Computed values

With r²SCAN, we obtain for Zr₆Sc₂N₇ (Fm3̄m) a magnetization M of 0.00 μB per atom.